r2SCAN+rVV10 gives a 2-atom Mo cluster on TiN(111) terminated by a complete F layer at the positions of the next N layer (lowest heaped or upright form) (remark: an idealized termination) a r_min(Mo-Mo) within the cluster of 1.99 Å, a d_min(F_surf) of 2.59 Å, a net atomic charge summed over the cluster, Bader method of 0.40 e, a Hirshfeld-partitioned net spin moment on the supported cluster of 0.5 μB and an adhesion energy of the cluster to the support, without cluster relaxation energy (positive = attractive) of 0.35 eV.